DFT results

Task: estimate the PBEsol result for FeIr4Rh3 (C2/m, No. 12).
Answer: lowest zone-center optical phonon frequency (negative if imaginary) 84.40 cm^-1